Formula  Space group  System  Theory  Remark  Result
monoclinic ordered Ta0.25Nb0.75P  C2, no. 5  phosphorus-site lead (PbP) (site 3 of 3), sublattice concentration 1/16  GGA-PBE  doubtful  theoretical occupied-unoccupied gap 0.000 eV
In4Al2PSb5  P3m1  neutral Al-on-In antisite (site 1 of 4), 36-atom cell  GGA-PBEsol  -  theoretical occupied-unoccupied gap 0.000 eV
In5GaAs3Sb3  Pm  -  PW91  -  theoretical occupied-unoccupied gap 0.081 eV
trigonal ordered Si0.125Ge0.875  P3m1, no. 156  -  PBE+D2  -  theoretical occupied-unoccupied gap 0.033 eV
In2PAs  Pm  neutral As-on-In antisite (site 6 of 6), 24-atom cell  PBE+D3(BJ)  -  theoretical occupied-unoccupied gap 0.000 eV
orthorhombic Al1 In3 N1 P3  Amm2, no. 38  aluminum-site germanium (GeAl), x_Ge = 16.7%  r²SCAN  -  theoretical occupied-unoccupied gap 0.000 eV
hexagonal ordered Ta0.4Nb0.6P  P-6m2, no. 187  neutral phosphorus vacancy (VP) (site 3 of 3), 30-site supercell  r2SCAN+rVV10  -  theoretical occupied-unoccupied gap 0.000 eV
hexagonal Al1 N3 Ti4  P6_3/mmc, no. 194  nitrogen-site arsenic (AsN) (site 1 of 2), x_As = 16.7%  revPBE  -  theoretical occupied-unoccupied gap 0.000 eV
monoclinic ordered Ta0.5Nb0.5P  Pc, no. 7  -  r²SCAN  -  theoretical occupied-unoccupied gap 0.022 eV
orthorhombic Cd1 Mg3 Se1 Te3  Pmm2, no. 25  magnesium-site gallium (GaMg) (next to 1 Se and 3 Te), sublattice concentration 1/12  r2SCAN0  doubtful: the step to a band edge, which was taken from another method's bands, may not hold here  theoretical occupied-unoccupied gap 0.874 eV
galena (PbS)  Fm-3m, no. 225  sulfur-site arsenic (AsS), sublattice concentration 1/16  LDA  -  theoretical occupied-unoccupied gap 0.000 eV
Hf3ZrSe8  P2/m  -  PBE+D3(BJ)  -  theoretical occupied-unoccupied gap 0.163 eV
Ga2AlAs3  P3m1  neutral Ga-on-As antisite (next to 1 Al and 3 Ga), under +3% of biaxial strain in the (0001) plane ({111} on the underlying cubic axes), 24-atom cell  GGA-PBEsol  doubtful: the moment doesn't fit the electron count, so bands are partly filled on this k-mesh  theoretical occupied-unoccupied gap 0.000 eV
SiGe5N8  Pm  Ga substituting for Ge (site 5 of 5), 1 in 10  revPBE  -  theoretical occupied-unoccupied gap 0.000 eV
triclinic Al1 Mn1 O3  P-1, no. 2  neutral aluminum vacancy (VAl), 30-site supercell  HSE06  -  theoretical occupied-unoccupied gap 2.035 eV; M_tot per cell 1 Bohr magnetons; largest on-site spin moment 3.247 Bohr magnetons
rhombohedral Ge1 S1 Sb2 Te3  R3m, no. 160  sulfur-site phosphorus (PS), sublattice concentration 1/4  TPSS  -  theoretical occupied-unoccupied gap 0.000 eV